DFT results

We ran DD-PBE0 on hydrogen interstitial defect in amorphous In-Ga-Zn oxide of metal composition In:Ga:Zn = 5:1:6 (remark: a learned potential made the glass; leaves out levels buried in the valence band) and found that its standard deviation over sites of the filled Kohn-Sham level of H (charge -1) is 0.14 eV.
When hydrogen interstitial defect in amorphous In-Ga-Zn oxide of metal composition In:Ga:Zn = 3:1:1 is calculated with HISS (remark: a learned potential made the glass; leaves out levels buried in the valence band), the standard deviation over sites of the filled Kohn-Sham level of H (charge -1) is 0.20 eV.
When interstitial H in amorphous InGaZnO4 of low density (4.75 g/cm³) is calculated with HSE06 (remark: a learned potential made the glass; probably too shallow; only 16 of 32 sites gave a value; leaves out levels buried in the valence band), the standard deviation over sites of the filled Kohn-Sham level of H (charge -1) is 0.13 eV.